First-principles data

With GGA-PBE, we obtain for Y2WO6 (space group P-421m) a calculated least direct gap of 3.26 eV.
With r²SCAN, we obtain for GdClF2 (space group Cmcm) a volume of 16.4 Å³/atom.
With r²SCAN, we obtain for cubic In1 Li1 Rh2 (space group Fm3̄m, #225) a density of 9.22 g/cm³, a cohesive energy of 4.06 eV/atom and a states at Fermi level of 0.51 per eV per atom.
Calculations on monoclinic Br6 Cs2 K1 Y1 (space group C2/c, #15) with r2SCAN+rVV10 yield a volume of 40.1 Å³/atom.
With GGA-PBE, we obtain for Au2ZnAl (space group P4/mmm) an energy of formation of -0.17 eV/atom.
With r2SCAN+U, we obtain for paramontroseite vanadium dioxide (space group Pnma, #62) an energy of formation of -2.41 eV/atom. In the lab, VO2 (P21/c) shows a formation enthalpy of -717.6 kJ/mol (298.15 K).
With r2SCAN+rVV10, we obtain for BaBe(OH)4 (space group I41/a) a net moment of 0.00 μB/atom.
With BEEF-vdW, we obtain for tetragonal Ca1 O4 Sb2 (space group I4/mmm, #139) (compare: mixture) (remark: relaxed again to a volume 10% larger than its try's) a formation energy in BEEF-vdW of -1.832 eV per atom, a spread of the formation energy over BEEF-vdW's ensemble of 0.220 eV per atom, a spread of the energy above the mixture of its competing phases of 42 meV per atom and a share of the ensemble in which it lies below the mixture of its competing phases of 48 %.
With r²SCAN, we obtain for LuMgCu (space group P-62m) (no spin) a calculated band gap of 0.00 eV.
Calculations on tetragonal Cd1 F4 Fe1 (space group I4₁/amd, #141) with r²SCAN yield a net moment of 0.00 μB/atom.
Calculations on orthorhombic Ge1 Te3 Zr1 (space group Pnma, #62) with HSE06 yield a calculated band gap of 0.41 eV.
Calculations on monoclinic niobium tetrabromide (NbBr₄) (space group C2/m, #12) with r2SCAN+D4 yield a net moment of 0.00 μB/atom.
Calculations on tetragonal As1 Fe1 Tl1 (space group P4/nmm, #129) with r2SCAN+rVV10 yield a density of 8.47 g/cm³, a cohesive energy of 3.51 eV/atom and a states at Fermi level of 0.08 per eV per atom.
With PBEsol+DMFT at 600 K, we obtain for AlCrO3 (space group R-3) (double counting: following, kelvin: 600) a magnetic ions' share of the states at the poorer edge of the gap by DMFT, taken as 0 if there is no gap or a wide band sets it of 74 % and a mean lasting moment of the Cr atoms by DMFT of 2.9 μB.
Calculations on CoSb2-type rhodium diphosphide with r2SCAN+rVV10 yield an energy of formation of -0.75 eV/atom.
Calculations on orthorhombic La1 P1 S4 Th2 (space group Pna2₁, #33) with HSE06 yield a calculated band gap of 1.28 eV.